Calculated properties

compound; case; method; remark; Arrhenius activation energy for molecular desorption (250 °C) [eV]; log10(k_des/s⁻¹) for molecular desorption at 150 °C; log10(k_des/s⁻¹) for molecular desorption at 250 °C; log10(k_des/s⁻¹) for molecular desorption at 350 °C
amorphous SiO2 with 4.1 OH per nm²; Si(NCO)4 adsorbed, 1.45 nm² cell; transition-state theory on rev-vdW-DF2//r2SCAN+rVV10; "not checked against measurements; one patch of a glass that a learned potential made; the reference surface relaxed to a lower form; the slab has a lower form"; 0.84; 9.8; 11.8; 13.1